Simulation summary

Formula & Space group & System & Method & Ionization potential [eV] \\
\hline
KInSbH & R3m & (11$\bar{2}$0) surface plane, 9.1 Å thick & HISS & 4.50 \\
ordered Cd$_{0.5}$Zn$_{0.5}$Te & Pmc2$_1$ & (110) surface plane, 11.5 Å thick & HSE12 & 5.91 \\
ZrTi2Sn2Se10 & C2/m & sheet, 2 layers & r2SCAN & 5.88 \\
roterbärite (CuPdBiSe$_3$) & - & (010) surface plane, 4.0 Å thick & HISS & 5.80 \\